At the r2SCAN meta-GGA level, tetragonal FeHf₂Mn (P4/mmm, No. 123) shows a PDOS(EF) of hafnium 5d orbitals per eV per atom of Hf of 0.69, a PDOS(EF) of manganese 3d orbitals per eV per atom of Mn of 1.41 and a PDOS(EF) of iron 3d orbitals per eV per atom of Fe of 0.80. At the r2SCAN+rVV10 level, monoclinic ordered Rb₀.₅K₀.₅TlBr₂ (P2/m, No. 10) shows an E(VB) − E(VB−1) of 0.14 eV. According to r2SCAN meta-GGA, tetragonal Hf₂Zn₃Zr (P4/mmm, No. 123) has a Hf 5d electron count per atom (filled states) of 3.6, a mean energy of the filled hafnium 5d states measured from the Fermi level of -1.99 eV, a Zr 4d electron count per atom (filled states) of 3.5, a mean energy of the filled zirconium 4d states measured from the Fermi level of -1.72 eV, a Zn 3d electron count per atom (filled states) of 9.9 and a mean energy of the filled zinc 3d states measured from the Fermi level of -7.40 eV. According to r2SCAN+rVV10, monoclinic AgCl₆K₂Y (P2₁/c, No. 14) has an out-of-plane hole effective mass (⊥ ab) of 1.3 m0, a mh* along b of 5.6 m0 and a hole effective mass along the a axis of 6.2 m0. At the r2SCAN+rVV10 level, rhombohedral AsI₆K₂Na (R3, No. 146) shows a mean atomic volume of 39.1 A^3/atom. At the r2SCAN meta-GGA level, cubic CoCuGeIr (F4̄3m, No. 216) shows a Co 3d electron count per atom (filled states) of 7.9, a mean energy of the filled cobalt 3d states measured from the Fermi level of -2.29 eV, an Ir 5d electron count per atom (filled states) of 8.2, a mean energy of the filled iridium 5d states measured from the Fermi level of -3.47 eV, a Cu 3d electron count per atom (filled states) of 9.7 and a mean energy of the filled copper 3d states measured from the Fermi level of -3.19 eV. According to r2SCAN meta-GGA, orthorhombic indium borate (InBO₃) (Pnma, No. 62) has a B NQCC (absolute value) of 2.85 MHz and a position of the highest-frequency peak in the boron NQR spectrum of 1.42 MHz. According to HSE06 hybrid DFT, PbCrSn2Cl8 (P-1) has a computed smallest valence-to-conduction band separation at the same k-point of 3.00 eV and a computed E_gap with SO coupling of 2.77 eV. According to r2SCAN+rVV10 shifted to the HSE06 gap, hexagonal CsSSeY (P6₃mc, No. 186) has a refractive index at 589 nm (E ⊥ c) of 2.36 and a refractive index n in the crystallographic c direction at λ = 589 nm of 2.29. At the r2SCAN with spin–orbit coupling level, C5H11Cl2O3V (P-1) shows a SOC-induced valence-band spin splitting of 0.00 meV, a linear-in-k valence-band spin-splitting parameter of 0.00 eV Å, a spin-orbit-induced spin splitting in the conduction band of 0.00 meV and a k-linear conduction-band spin-splitting coefficient of 0.00 eV Å. According to r2SCAN meta-GGA, ScHfSb2 (R-3m) has a Hf NQCC (absolute value) of 281 MHz, a position of the highest-frequency peak in the hafnium NQR spectrum of 60.3 MHz, an EFG tensor eigenvalue Vzz for Sb of -0.50 ×10²¹ V/m², an EFG asymmetry parameter η at the Sb site of 0.00, a Sb NQCC (absolute value) of 6.55 MHz and a position of the highest-frequency peak in the antimony NQR spectrum of 1.97 MHz. At the r2SCAN meta-GGA level, tetragonal CuNi₄Sc₅ (P4/mmm, No. 123) shows a 400–700 nm absorption cross section per volume of a sphere in water in the small-particle limit of 22 μm²/μm³ and a 700–1350 nm absorption cross section per volume of a sphere in water in the small-particle limit of 9.0 μm²/μm³. At the r2SCAN meta-GGA level, tetragonal Pd₂SnU₂ (P4/mbm, No. 127) shows an average U Bader charge of 1.45 e, an average Pd Bader charge of -1.16 e and an average Sn Bader charge of -0.58 e. At the r2SCAN shifted to the HSE06 gap level, monoclinic Ca₂O₆RuSn (P2₁/c, No. 14) shows a static refractive index n(0) of 2.25, an electronic part of the relative permittivity (εel) of 5.08, a refractive index at 589 nm of 2.95, a birefringence Δn at long wavelengths of 0.095, a birefringence at 589 nm of 1.120 and a direct absorption onset at α = 1 μm⁻¹ of 2.04 eV. At the r2SCAN meta-GGA level, tetragonal CNiRh₂Zn (P4/mmm, No. 123) shows an interband contribution to ε2 at 0.5 eV of 46, an interband contribution to ε2 at 0.75 eV of 48, an interband contribution to ε2 at 1 eV of 43, an interband contribution to ε2 at 1.25 eV of 46, an interband contribution to ε2 at 1.5 eV of 30 and an interband contribution to ε2 at 2 eV of 24. According to r2SCAN meta-GGA, hexagonal CaIn₃Mg₂ (P6₃/mmc, No. 194) has an unscreened Drude ħω_p of 4.52 eV, a lowest bare plasma energy over all polarisations of 3.70 eV, a lowest plasmon excitation energy of 11.28 eV, a negative of the ratio of the real to the imaginary part of the permittivity at 633 nm of 1.2, an opaque-surface solar absorptance α_sol of 23 % and a luminous transmittance of a 10 nm thick film of 19 %.